First-principles data

Compound	Symmetry	Theory	Result
Ga5Ni2Y	#71	r²SCAN	number of 4p electrons per gallium atom in filled states 2.2; occupied Ga 4p band center relative to the Fermi level -4.11 eV
Ir2NbZn	#139	r²SCAN	number of 4d electrons per niobium atom in filled states 4.2; occupied Nb 4d band center relative to the Fermi level -3.54 eV; number of 5d electrons per iridium atom in filled states 8.1; occupied Ir 5d band center relative to the Fermi level -3.20 eV; number of 3d electrons per zinc atom in filled states 9.9; occupied Zn 3d band center relative to the Fermi level -7.51 eV
Ni6Y12Zn	#204	r²SCAN	number of 4d electrons per yttrium atom in filled states 2.1; occupied Y 4d band center relative to the Fermi level -1.46 eV; number of 3d electrons per nickel atom in filled states 8.9; occupied Ni 3d band center relative to the Fermi level -2.02 eV; number of 3d electrons per zinc atom in filled states 10; occupied Zn 3d band center relative to the Fermi level -6.59 eV
Fe3Ho2Si5	#128	r²SCAN	number of 5d electrons per holmium atom in filled states 2.5; occupied Ho 5d band center relative to the Fermi level -3.16 eV; number of 3d electrons per iron atom in filled states 7.1; occupied Fe 3d band center relative to the Fermi level -1.88 eV; number of 3p electrons per silicon atom in filled states 2.8; occupied Si 3p band center relative to the Fermi level -4.03 eV
F2Gd2MgNa2O12Si4	#14	r²SCAN	number of 5d electrons per gadolinium atom in filled states 1.1; occupied Gd 5d band centre relative to the VBM -2.87 eV; number of 4f electrons per gadolinium atom in filled states 7.1; occupied Gd 4f band centre relative to the VBM -1.91 eV; number of 3p electrons per silicon atom in filled states 0.9; occupied Si 3p band centre relative to the VBM -4.11 eV
CuCrS2	P3m1	r²SCAN	number of 3d electrons per copper atom in filled states 9.7; occupied Cu 3d band centre relative to the VBM -2.06 eV; number of 3d electrons per chromium atom in filled states 4.7; occupied Cr 3d band centre relative to the VBM -2.69 eV; number of 3p electrons per sulfur atom in filled states 4.8; occupied S 3p band centre relative to the VBM -4.06 eV
CdCl2-type Cl2Co	-	r²SCAN+U+rVV10	number of 3d electrons per cobalt atom in filled states 7.2; occupied Co 3d band centre relative to the VBM -2.87 eV; number of 3p electrons per chlorine atom in filled states 5.6; occupied Cl 3p band centre relative to the VBM -2.21 eV
La2PdSi	#11	r²SCAN	number of 3p electrons per silicon atom in filled states 3.0; occupied Si 3p band center relative to the Fermi level -1.95 eV
Co4MnSi2V	#166	r²SCAN	number of 3p electrons per silicon atom in filled states 3.2; occupied Si 3p band center relative to the Fermi level -4.93 eV
ClH3O4S	#62	r²SCAN+rVV10	number of 1s electrons per hydrogen atom in filled states 0.4; occupied H 1s band centre relative to the VBM -8.27 eV; number of 3p electrons per sulfur atom in filled states 1.4; occupied S 3p band centre relative to the VBM -5.87 eV; number of 3p electrons per chlorine atom in filled states 5.2; occupied Cl 3p band centre relative to the VBM -1.35 eV
GeLa12Si6	#204	r²SCAN	number of 5d electrons per lanthanum atom in filled states 2.2; occupied La 5d band center relative to the Fermi level -1.58 eV; number of 4f electrons per lanthanum atom in filled states 0.1; occupied La 4f band center relative to the Fermi level -1.46 eV; number of 4s electrons per germanium atom in filled states 1.5; occupied Ge 4s band center relative to the Fermi level -7.85 eV
Cu2KNbS4	#40	r²SCAN	number of 3p electrons per potassium atom in filled states 6.0; occupied K 3p band centre relative to the VBM -13.99 eV; number of 3d electrons per copper atom in filled states 9.6; occupied Cu 3d band centre relative to the VBM -2.17 eV; number of 4d electrons per niobium atom in filled states 4.1; number of 3p electrons per sulfur atom in filled states 4.7